{"formula": "PtCoAl₂", "sg": "P4/mmm", "xc": "LDA", "net magnetic moment μ [μB/atom]": 0.15}
{"formula": "Na₃Li₂Cl₅", "sg": "C2/m", "xc": "AM05", "remark": "doubtful", "hole eff. mass (directional harmonic avg.) [m_0]": 1.429}
{"formula": "GeSi₅", "sg": "C2/m", "xc": "GFN1-xTB (tight binding)", "average volume per atom [Å³ per atom]": 22.4}
{"formula": "Sr₂FeNbO₆", "sg": "P4/mmm", "xc": "HSE03", "calculated band gap [eV]": 0.00, "measured": "Sr2FeNbO6 (cubic double perovskite, Fm-3m): band gap = 2.06 eV"}